Formula	Functional	Remark	Result
t-HfO2 (001) on an orthorhombic Sr3GeO (010) substrate	r²SCAN+rVV10 with HSE06 band edges	-	VBO (HfO2 − Sr3GeO) -5.63 eV; CBO (HfO2 − Sr3GeO) 0.02 eV
YTe/3C-SiC (110)	r2SCAN	-	areal energy density of the interface 1.70 J/m^2
I4/mmm TiAl3(101) on P-3m1 Ge2As2Te5(0001)	r²SCAN+rVV10 with HSE06 band edges	this method failed a lab check: a barrier's change between two metals on one substrate	E_c − E_F at the interface 0.03 eV; E_F − E_v at the interface 0.42 eV
trigonal Ta2C (0001)/α-Ta (111) interface	r²SCAN+rVV10	-	work of separation (WoS) 4.56 J/m^2; shortest interatomic distance across the interface 2.59 Å; Φ(Ta2C) − Φ(Ta) 1.11 eV
Cr/Ge (111)	r2SCAN	-	areal energy density of the interface 1.23 J/m^2
hexagonal TaB2 (10-11)/cubic BN (110) interface	r²SCAN+rVV10	this method failed a lab check: work of separation	work of separation (WoS) 1.29 J/m^2
crystalline NiW deposited on a-HfO2, with 7 O/nm² at the interface	r2SCAN	a learned potential made the glass; this method failed its lab check	effective work function (EWF) 4.880 eV
cubic Ba3SnO (100)/cubic RuS2 (100) interface	r²SCAN+rVV10	this method failed a lab check: work of separation	work of separation (WoS) 1.53 J/m^2
tetragonal NbAs (001)/tetragonal CuBSe2 (110) interface	r²SCAN+rVV10 with HSE06 band edges	this method failed a lab check: a barrier's change between two metals on one substrate	E_c − E_F at the interface 1.42 eV; E_F − E_v at the interface 0.93 eV
ZrSeS/PtSeTe vdW heterojunction	r²SCAN+rVV10 with HSE06 band edges	unreliable, as it has next to no gap	CBO (ZrSeS − PtSeTe) -0.965 eV
tetragonal Bi2O2Se (101)/cubic Na2Se (110) interface	r²SCAN+rVV10	-	work of separation (WoS) 0.53 J/m^2; shortest interatomic distance across the interface 2.22 Å; interface dipole barrier -0.74 eV
HgI2/MoSSe vdW heterojunction	r²SCAN+rVV10	-	binding energy per unit area 11.39 meV/Å²; vdW gap width 3.611 Å; interfacial dipole step ΔV 0.017 eV